Computed values

Formula; Space group; Theory; Result
As7Mg4Sb; P1, No. 1; RS-DDH; calculated band gap Eg 1.53 eV
As2Ca2CdMgSb2Sr2; Cm, No. 8; LAK; calculated band gap Eg 1.38 eV
CuSi2; P4/mmm, No. 123; rVV10; frequency of the lowest Γ-point optical mode (negative values denote imaginary frequencies) 46.96 cm-1
InGaNAs; Pmc21; PET-OMat-S (machine-learned potential); "Hill shear modulus 36.28 GPa; Young's modulus E in the Hill approximation 94.87 GPa; Poisson's ratio (Hill) 0.308; empirical-model Hv 5.478 GPa; polycrystalline longitudinal sound velocity 4.722 km s⁻¹; polycrystalline shear wave velocity 2.489 km s⁻¹"